| Compound | Symmetry | System | Theory | Remark | Result |
|---|---|---|---|---|---|
| fluorosilicate glass (SiOF) with 7% F (modelled as Si36F8O68) | - | one NH3 molecule, at one cell's lowest site, centred 1.19 Å from the nearest atom of the undisturbed glass, closest contact N to Si 1.97 Å, at rest | r2SCAN+rVV10 | the glass is a bond-switching model | 7th largest harmonic wavenumber of the guest species with the host immobilized 820 cm⁻¹; 8th largest harmonic wavenumber of the guest species with the host immobilized 780 cm⁻¹; 9th largest harmonic wavenumber of the guest species with the host immobilized 440 cm⁻¹; 10th largest harmonic wavenumber of the guest species with the host immobilized 240 cm⁻¹; 11th largest harmonic wavenumber of the guest species with the host immobilized 200 cm⁻¹; 12th largest harmonic wavenumber of the guest species with the host immobilized 200 cm⁻¹ |
| AlAs | #216 | interstitial lithium at a (110) antiphase domain boundary, after sliding sideways from the ideal structure, charge +1 | DFT-r2SCAN | not checked against measurements | defect–fault interaction energy at the energetically preferred fault site, negative if attractive 0.065 eV; E_seg at the most stable site near the fault, negative for binding -0.014 eV |
| α-GaN | - | substitutional Sb impurity at the Ga site (Sb_Ga), charge +1, spin 1/2, about C3v symmetry, nucleus: Sb with 4 N at 2.07 to 2.12 Å, part of the defect, 2.12 Å from the atom with the most spin | r2SCAN on HSE06 geometries | the isotropic part lacks core polarization; in a test radical the isotropic part was over 25% off the all-electron value | isotropic HFCC a_iso of antimony-121 9778 MHz; axial hyperfine parameter b of ¹²¹Sb (A∥ = A_iso + 2b) -5.65 MHz |
| amorphous InGaZnO4 (cooled at 270 K/ps) | - | H atom (neighbours Zn at 1.59 Å (which has 3 O), Zn at 2.02 Å (4 O); nearest O at 2.65 and 2.66 Å) at interstitial H (charge -1; as H on metal; nearest metals Zn at 1.6 Å, Zn at 2.0 Å, In at 2.7 Å, Ga at 2.8 Å and Zn at 3.1 Å) | HSE06 on r2SCAN geometries | such values missed their lab check, which had only other elements; a learned potential made the glass; usually not the lowest form at this charge; includes a lasting rearrangement of the glass | ²H QCC (C_Q) 0.056 MHz; electric field gradient asymmetry parameter 0.28 |
| zinc-blende AsGa | - | gallium–arsenic divacancy (V_Ga–V_As), charge -1, spin 1/2, about Cs symmetry, nucleus: As with 4 Ga at 2.45 to 2.46 Å, 6.22 Å from the atom with the most spin | DD-PBE0 on HSE06 geometries | this charge is never the stable one | arsenic-75 quadrupolar coupling constant CQ -3.80 MHz; N↑ − N↓ in the atom's Voronoi cell 0.015 electrons |
| gaseous LaH3 | - | name: lanthanum trihydride | ωB97M-V without VV10//ωB97X-D3(BJ) | - | dipole moment μ 4.43 D |
| silylated SiO2 (α-cristobalite, (101) face) with 2.4 –OSi(CH₃)₃ and 2.4 residual OH per nm² | - | C atom (in a molecule with no bond to the surface; bonded to 3 H and C) of intact adsorbed EtOH, coverage 0.61 per nm² | r2SCAN on r2SCAN+rVV10 geometries | one of several forms of this termination | Bader effective charge of carbon in the ground state 0.05 e; Bader charge on core-ionised C, counting the hole's positive charge -1.09 e; number of electrons gained by the adsorbate on core-hole formation from Bader analysis, which overestimates the charge transfer 0.07 |
| bare copper(111) | - | reaction C2H5S* + H2 → EtSH + H* at a full inhibitor layer of ethanethiol (bound by EtSH → C2H5S* + ½ H2; 6.1 per nm²), 1.48 nm² cell, gas at 10 Pa | transition-state theory on rev-vdW-DF2//r2SCAN+rVV10 | r2SCAN+rVV10 missed its lab check on layers' densities and losses; a higher saddle may lie on the way | log10 of the site-normalised net rate (s⁻¹) at 150 °C, parallel reactions not considered -8.6; log10 of the site-normalised net rate (s⁻¹) at 250 °C, parallel reactions not considered -6.4; log10 of the site-normalised net rate (s⁻¹) at 350 °C, parallel reactions not considered -4.9; log10 of the site-normalised net rate (s⁻¹) at 450 °C, parallel reactions not considered -3.8 |
| bare Cu(111) vs. methylated a-SiO2 as a SiOCH model (2.8 nm⁻² Si-CH3, 1.4 nm⁻² OH) | - | initial uptake of SiH2I2 after the inhibitor aniline (100 Pa; a layer with a one-molecule gap in each cell wherever it stays), precursor at 10 Pa | transition-state theory on r2SCAN+rVV10 (no better than guessing on published processes) | this method missed its lab check on sticking probabilities; first steps on ideal surfaces, not a film's selectivity; one patch of a glass that a learned potential made; the slab may have a lower form; this approach missed its lab check on selectivity; uptake on SiOCH is rough | log10[uptake rate on Cu(111) / uptake rate on SiOCH] at 250 °C 2.1; log10[uptake rate on Cu(111) / uptake rate on SiOCH] at 400 °C 8.5; log10[uptake rate on Cu(111) / uptake rate on SiOCH] at 550 °C 8.0 |
| B in place of one Si atom 3.1 Å below the Ni-terminated δ-Ni2Si(100) surface | - | axes b < a < c | rev-vdW-DF2 | this method missed its lab check on pure metals | impurity segregation energy, E(this site) − E(same site type 3.5 Å deep) 0.06 eV |
| amorphous TiO2 with 4.1×10¹⁴ OH/cm² | - | reaction RuCp2 → Ru(C5H5)* + C5H5* (RuCp2 = bis(cyclopentadienyl)ruthenium), 1.46 nm² cell, gas at 10 Pa | transition-state theory on HSE06-D3(BJ)//r2SCAN+rVV10 | r2SCAN+rVV10 missed its lab check on sticking probabilities; a higher saddle may lie on the way; one patch of a glass that a learned potential made; the product can fall back, so it assumes a further step that takes 1 s; the product is barely a minimum; the saddle covers only part of the step; with estimated vibrations | log10 of the site-normalised net rate (s⁻¹) at 150 °C, parallel reactions not considered -30.3; log10 of the site-normalised net rate (s⁻¹) at 250 °C, parallel reactions not considered -26.2; log10 of the site-normalised net rate (s⁻¹) at 350 °C, parallel reactions not considered -24.2; log10 of the site-normalised net rate (s⁻¹) at 450 °C, parallel reactions not considered -22.8 |
| aq. reaction forming Si(OH)4 plus InF(OH)2(H2O) from HF plus Si(OH)3(OIn(OH)2(H2O)) | - | undissociated molecules at 1 mol/L in pure water, no explicit solvent | ωB97M-V/C-PCM//B3LYP-D4 | checked against only a few measurements | G(products) − G(reactants) at 25 °C -22.4 kJ mol⁻¹ |
| MnP-type NiSi | Pnma | Mn migration by the vacancy mechanism, path: the lowest for long-range travel, on Ni's site, paired with a vacancy of Ni | DFT-PBEsol | a rival form or path lies close; not checked against measurements | volume of migration, defined as +∂Em/∂p 3.4 Å³; slope of migration energy vs. tensile biaxial strain in the (001) plane -11 meV/%; strain derivative of the migration barrier for uniaxial stress along [100] (tensile strain positive) 41 meV/% |
| amorphous indium gallium zinc oxide with an atomic ratio of In:Ga:Zn = 10:1:1 | - | O atom (bonded to 3 In; 3.26 Å from the defect) at interstitial H (charge -1; as a hydroxyl; nearest metals Ga at 2.4 Å, In at 2.8 Å, In at 3.0 Å, In at 3.1 Å and In at 3.1 Å) | DFT-r2SCAN | not checked against measurements; a learned potential made the glass; metals trap two of the electrons, and in HSE06 such forms are almost never as stable as charge +1; includes a lasting rearrangement of the glass; without the cell's charged background, about 0.2 eV higher per unit of positive charge; with the core hole its sign may differ | O 1s BE shift (initial state only) vs. mean O BE of the defect-free film -0.01 eV; initial-state ΔBE(O 1s) vs. the same atom without the defect -0.03 eV |
| threefold-coordinated Si atom bonded to two Si and one O, close to the HfSiO4/Si(001) interface | - | 0.7 Å into the Si from interface 1, the upper (001) face of Si against HfSiO4, total charge 0, reaction: Si• + H2 → Si-H + H | DFT-r2SCAN | one path at one site in one model; the released atom ends up bonded, not free; the products have a lower arrangement; only H's modes are counted; the same calculation in HSE06 missed its lab check | ΔE_ZPE‡ (forward, H) -0.115 eV; ΔZPE of the forward barrier for D -0.081 eV; zero-point correction to the reverse barrier with hydrogen -0.166 eV; zero-point vibrational energy correction to the reverse activation barrier, deuterium isotope -0.118 eV; zero-point energy correction to the reaction energy, with hydrogen 0.051 eV; ΔE_ZPE (reaction, D) 0.036 eV |
| Al | #225 | interstitial P (P_i) | PBEsol + defect scattering theory | a host atom left its site as it relaxed | Δρ0/c in the dilute limit 3.88 μΩ cm per at.% |
| oxygen vacancy near the a-HfO2/a-InGaZnO4 interface | - | 1.8 Å into the amorphous HfO2 from interface 1, at a site bonded to 3 Hf | TASK | one site in one model; shallow levels aren't counted; a lower structure may be missing | q for E_VBM ≤ EF ≤ E_CBM in a-InGaZnO4 2 e |
| bare Co(0001) | - | reaction Hf(NMe2)4 → C8H23HfN4* + H* (by C-H scission; Hf(NMe2)4 = tetrakis(dimethylamido)hafnium) at a full inhibitor layer of acetic acid (bound by AcOH → C2H3O2* + ½ H2; 6.8 per nm²), less one molecule per cell,, 1.47 nm² cell | rev-vdW-DF2//r2SCAN+rVV10 | not checked against measurements; a product has no bond to the surface, and might desorb | energy of the adsorbed products relative to the separated reactants 0.28 eV |
| Mo(CH2CHCHCH2)3/N2H4 thermal ALD process for Mo on Mo(110) | - | doses: 10 Pa for 2 s then 100 Pa for 10 s, with 5 s purges | a mean-field microkinetic model on rev-vdW-DF2 (worse than guessing on published processes) | this model missed its lab check; the precursor already loosens a ligand as it lands; the model has no sink for the precursor's carbon, so any that stays limits growth; saturation is unsure, as dense layers rebuild the surface; no growth of Mo, with solid MoN favoured; that may be false, as this functional puts deposition too far uphill; not yet steady | net growth per cycle (GPC) of Mo at 100 °C 0.00 atoms/nm² |
| AlCu(201) surface | #12 | outer planes as cut: Al/Al/AlCu/Cu3 at depths of 0.0/0.7/0.8/1.5 Å, axes: 12.1 × 4.1 × 6.9 Å | optB88-vdW//rev-vdW-DF2 | not checked against measurements | electron work function 4.62 eV |
| Si3≡Si• dangling bond near the HfO2/Si(001) interface | - | 0.7 Å into the Si from interface 2, the lower (001) face of Si against HfO2, total charge 0, reaction: Si-H → bare Si + H in a nearby bond | r2SCAN + harmonic transition-state theory | one path at one site in one model; the products have a lower arrangement; only H's modes are counted; no tunnelling; the same calculation in HSE06 missed its lab check | KIE (kH/kD) of the reverse reaction at 125 °C 1.8; KIE (kH/kD) of the reverse reaction at 400 °C 1.6 |
| thermal ALD of Ru on Ru(10-15) using sequential pulses of Ru(acac)3, O3 and H2 | - | doses: 10 Pa for 2 s then 100 Pa for 10 s then 100 Pa for 10 s, with 5 s purges, acac: acetylacetonate | a mean-field microkinetic model on RPBE//rev-vdW-DF2 (worse than guessing on published processes) | this model missed its lab check; every site acts as a step edge in the model; the precursor already loosens a ligand as it lands; the model has no sink for the precursor's carbon, so any that stays limits growth | ALD window start temperature (temperature scan 50 to 400 °C) 175 °C |
| NiSi2 | Fm-3m | randomly placed Ni atoms on Si sites, 2.9 per 100 lattice sites, or 4% of the Si sites, atoms at rest, averaged over directions | PBEsol + Kubo-Greenwood | not checked against measurements | residual (zero-temperature) resistivity 33.1 μΩ-cm; residual electrical resistivity normalized by defect concentration 11 μΩ cm per % of sites |
| reaction SiC* → C* + Si* on Si-terminated MnP-type RhSi(011) (axes b < a < c) | - | - | optB88-vdW//rev-vdW-DF2 | the same calculation in rev-vdW-DF2 missed its lab check; the surface itself rearranges | activation energy from the adsorbed reactant 0.42 eV |